Calculated properties

Within HSE06 hybrid DFT, wurtzite AlN (+1.5% shear strain between [1-100] and [11-20]) is found to have a calculated electronic band gap of 5.6 eV. Measurements on unstrained AlN (2H, P63mc) find a band gap of 6.2 eV (direct).

trigonal V2TiSi2C5 (P3m1) was studied in HSE06 hybrid DFT, where its calculated electronic band gap equals 0.0 eV.

rhombohedral Ge3Sn6C (R3m) was studied in BEEF-vdW, where its calculated electronic band gap equals 0.0 eV.

Al5N2P3 (R3m) was studied in HSE03, where its calculated electronic band gap equals 0.4 eV.

rhombohedral SiBr3 (R-3) (at 4 GPa) was studied in GW (G0W0@HSE06), where its calculated electronic band gap equals 6.3 eV.

orthorhombic MnNbTa (Ima2) was studied in DFT-LDA, where its calculated electronic band gap equals 0.0 eV.

Sb2SnSe5 (P1) was studied in rVV10, where its calculated electronic band gap equals 0.9 eV.

Within optB86b-vdW, monoclinic Sc2Cu2SO3 (Cm) is found to have a calculated electronic band gap of 1.3 eV.

orthorhombic Pb2GeSSe2 (Imm2) (on the lattice of Pb2SnSSe2) was studied in mBEEF, where its calculated electronic band gap equals 0.9 eV.

Within B1WC, NiWO4 (P2/c) (-0.75% biaxial strain in the (010) plane) (remark: not the ground state) is found to have a calculated electronic band gap of 3.0 eV. When unstrained NiWO4 (wolframite, P2/c) is measured, the band gap is 2.97 eV.

Ag2AlInSeS3 (P1) was studied in HSE06 hybrid DFT, where its calculated electronic band gap equals 2.1 eV.

Within HSE06 hybrid DFT, rhombohedral Ga7As6Sb (R3m) (on the lattice of In7As6Sb) is found to have a calculated electronic band gap of 0.0 eV.

Within DFT (PBEsol), AgNa2LaI6 (R3) (on the lattice of KNa2LaI6) is found to have a calculated electronic band gap of 3.0 eV.

tetragonal Zn2MgS3 (I-4m2) (+0.75% shear strain between [001] and [110]) was studied in GW (G0W0@r²SCAN), where its calculated electronic band gap equals 4.0 eV.

Sn5SiAs6 (Cm) was studied in rVV10, where its calculated electronic band gap equals 0.0 eV.

Within HSE06 hybrid DFT, orthorhombic Al2Co3Ge2 (Immm) (+0.5% biaxial strain in the (100) plane) is found to have a calculated electronic band gap of 0.0 eV.

triclinic Cd2Zn2SeS3 (P1) was studied in DD-r²SCANH, where its calculated electronic band gap equals 2.6 eV.

monoclinic InTlRb2O4 (P2/m) (-1% biaxial strain in the (010) plane) was studied in HSE06 hybrid DFT, where its calculated electronic band gap equals 2.5 eV.

Within HSE06 hybrid DFT, tetragonal PtZr2H2 (I4/mmm) is found to have a calculated electronic band gap of 0.0 eV.

Within B1WC, orthorhombic MgHg3S2Se2 (Cmm2) is found to have a calculated electronic band gap of 1.0 eV.

Cs2Li2SeTe (P4mm) was studied in mBJ, where its calculated electronic band gap equals 3.4 eV.

SrThF6 (R-3) was studied in SG4, where its calculated electronic band gap equals 7.1 eV.

cubic PdMo3 (Pm-3n) was studied in HSE06 hybrid DFT, where its calculated electronic band gap equals 0.0 eV.

Within HSE06 hybrid DFT, rhombohedral NbKO3 (+2% biaxial strain in the (0001) plane, other dimensions held) is found to have a calculated electronic band gap of 3.8 eV.

Within DFT-LDA, Sn2S2SeTe (P3m1) (+1% uniaxial strain along [1-100], other dimensions held) is found to have a calculated electronic band gap of 0.0 eV.

rhombohedral Zn3HgSe2Te2 (R3m) was studied in CAM-B3LYP+SOC, where its calculated electronic band gap equals 2.4 eV.

tetragonal Rh3Pt (P4/mmm) (on the lattice of PtAu3) was studied in HSE06 hybrid DFT, where its calculated electronic band gap equals 0.0 eV.

Within GLLB-SC, K3RbGe2As4 (Cm) (+1% uniaxial strain along [100]) is found to have a calculated electronic band gap of 2.1 eV.

orthorhombic Pb2SO (Pmc2_1) was studied in DFT-LDA, where its calculated electronic band gap equals 0.7 eV.

Within rev-vdW-DF2, trigonal AlGaSeS (P3m1) (-3% biaxial strain in the (0001) plane, other dimensions held) is found to have a calculated electronic band gap of 1.2 eV.

hexagonal TeAsCl (P6_3mc) (-2.4% uniaxial strain along [1-100]) was studied in DD-RSH-CAM, where its calculated electronic band gap equals 1.8 eV.

Within TM, hexagonal WSc2B6 (P6/mmm) is found to have a calculated electronic band gap of 0.0 eV.